Simulation summary

Within HSE06 hybrid DFT, orthorhombic Ag2BaS4V [I222] (remark: doubtful: it includes the strain energy of another functional's geometry) is found to have a formation energy of -1.05 eV atom⁻¹.
Within r2SCAN+D3(BJ)-ATM, the (100) surface of PdGaAl [I4mm] (5.0 Å film) is found to have a DOS near EF (about ±0.2 eV) of 0.353 states/eV per atom.
Within DFT (PBEsol), a bismuth dopant on a chromium site in L12 CrPt3 [Pm-3m] (1 in 8) is found to have a unit-cell parameter a of 3.896 Å, a mean dopant-site bond length (CN = 12) of 2.843 Å and a ΔV_atom/V_atom of 2.635 %.
Within LAK, a neutral S vacancy (next to 3 W) in TaWS4 [P-6m2] (24-atom cell, from the pure elements) (remark: doubtful: it includes the strain energy of another functional's geometry) is found to have an E_f of 3.31 eV.
TaNbAl2F10 [C2/m] was studied in mBEEF (remark: doubtful: it includes the strain energy of another functional's geometry), where its formation energy equals -2.70 eV atom⁻¹.
Within HSEsol, Mo substituting for Ti in Ti2AlC MAX phase [P63/mmc] (1 in 16) is found to have a DOS near EF (about ±0.4 eV) of 0.290 states/eV per atom.
The (11-20) surface of trigonal Ba2S3Y [P-3m1] (12.5 Å film) was studied in DFT (PBEsol), where its work function φ equals 2.10 eV.
monoclinic Br3FFr6H2 [Cm] was studied in HSE06 hybrid DFT, where its ρ equals 5.144 g/cc, its avg. NN distance rNN equals 3.325 Å, its unit-cell parameter a equals 25.68 Å, its b lattice parameter equals 4.902 Å, its c-axis lattice parameter equals 8.733 Å and its conventional-cell β equals 110.1 °.
Neutral oxygen in an interstitial position in tetragonal MnNi14Sn [P4/mmm] (32-atom cell, from the pure elements) was studied in SOGGA (remark: doubtful: it includes the strain energy of another functional's geometry), where its E_f equals 0.74 eV.
Within DFT (PBEsol), orthorhombic RhZr [Cmcm] is found to have a bulk modulus B of 177 GPa.
monoclinic KSScTe [C2/m] was studied in DFT (PBEsol), where its theoretical E_gap equals 0.58 eV.
An antimony dopant on a tellurium site (site 1 of 4) in hexagonal vanadium ditelluride [P-6m2] (12.5% Sb) was studied in PBEsol+DMFT, where its largest paramagnetic-state d-shell local moment at long times equals 1.284 Bohr magnetons and its largest instantaneous d-electron local moment equals 2.251 Bohr magnetons.